Computed values

Fe(CO3)2 (space group P-3)
functional: r2SCAN+U+rVV10
monolayer WF: 7.82 eV
net magnetisation M of the isolated layer: 4 μB per formula unit
overall nucleus-to-nucleus thickness of the 2D sheet: 2.28 Å
relaxation strain of the exfoliated layer: 0.2 %
interlayer distance in the bulk crystal: 4.91 Å
shortest interatomic distance between layers: 3.06 Å